Simulation summary

ScAsS (P3m1); anisotropic Eliashberg theory in PBEsol; T$_{c}$ (aniso. Eliashberg) 1.9 K
AgSbTe$_{3}$ (R3m); anisotropic Eliashberg theory in PBEsol; T$_{c}$ (aniso. Eliashberg) 3.4 K
Sc$_{2}$Hf$_{4}$C$_{7}$ (I4/mmm); anisotropic Eliashberg theory in PBEsol; T$_{c}$ (aniso. Eliashberg) 0.2 K
TiNb$_{2}$ (P-3m1); anisotropic Eliashberg theory in PBEsol; T$_{c}$ (aniso. Eliashberg) 15.3 K; vs lab value: TiNb2 (Im-3m): superconducting temperature 9.3 K